Simulation summary

Calculations on the SiFN(CH₃)₂_ads → SiN(CH₃)₂_ads + F_ads step on the Ru/Si-terminated surface of CsCl-type RuSi(110) with harmonic transition-state theory on optB88-vdW//rev-vdW-DF2 (remark: the same calculation in rev-vdW-DF2 missed its lab check on barriers) yield a log10(kf/s⁻¹) at 200 °C of 5.2, a log10(kf/s⁻¹) at 300 °C of 6.8, a log10(kf/s⁻¹) at 400 °C of 7.9 and a common logarithm of the rate constant of the back reaction in s⁻¹ per site, at 300 °C and unit coverages of 11.2.